Computed values

orthorhombic MoVS4 (space group Pmmn), atomically thin sheet, 1 layer
functional: PBE+D3(BJ)
calculated band gap: 0.00 eV

ilmenite-type MgSnO3 (space group R-3), (0001) surface, 14.1 Å film
functional: DFT-PBEsol
calculated band gap: 2.90 eV
experiment: MgSnO3 (phase not stated): optical gap = 3.38 eV (film, direct allowed, spray-deposited from 1:1 Mg:Sn solution, annealed at 500 C, Tauc plot)